Computed values

V2Pt (Fmmm), (001) surface, 17.6 Å film by MGGAC → work function 4.9 eV
Ti2Cu3Al (Cmmm), (100) surface, 4.1 Å film by PBEsol → work function 4.4 eV